tetragonal KCuF₂ [I4̄2d, tetragonal] by HSE06 => calculated band gap 2.01 eV
triclinic Sn₃Pb₅O₁₂ [P1, triclinic] by HSE06 => calculated band gap 1.69 eV